Simulation summary

Compound, Space group, Theory, Result
Ca2Ir5InB2, "P4/mbm, tetragonal", r²SCAN, NN Ir–B separation 2.19 Å; NN Ir–In separation 2.80 Å; NN Ca–B separation 2.82 Å
CaBr2·4H2O, "P-1, triclinic", r²SCAN+rVV10, NN O–H separation 0.98 Å; NN H–Br separation 2.26 Å; NN Ca–O separation 2.35 Å
TlCeIn2Cl6, "R3, rhombohedral", r²SCAN+U, NN Ce–Cl separation 2.76 Å; NN In–Cl separation 3.03 Å; NN Tl–Cl separation 3.14 Å
Ca2AuGa3, "Pmm2, orthorhombic", r²SCAN, smallest gallium–gallium separation d_min 2.55 Å; NN Au–Ga separation 2.58 Å; NN Ca–Au separation 3.16 Å; NN Ca–Ga separation 3.16 Å